Simulation summary

formula  functional  remark  result
a-AlO0.6N0.6/monolayer MoS2 interface  r²SCAN with hybrid band edges  a learned potential made the glass; this method failed its lab check  CBM of AlO0.6N0.6 relative to MoS2 1.846 eV; VBM of MoS2 relative to AlO0.6N0.6 0.762 eV
ScCo2 contact on 4H-SiC (0001)  r²SCAN with HSE06 band edges  this method failed its lab check  n-SBH 1.60 eV; p-SBH 1.53 eV
bcc Cs (100)/rhombohedral RbNdO2 (0001) contact  r²SCAN+rVV10 with HSE06 band edges  this method failed a lab check: a barrier's change between two metals on one substrate; 4f levels left out  n-SBH 0.76 eV; p-SBH 4.03 eV
interface between Bi (0001) and Li2O (111)  r²SCAN+rVV10 with HSE06 band edges  -  n-SBH 5.18 eV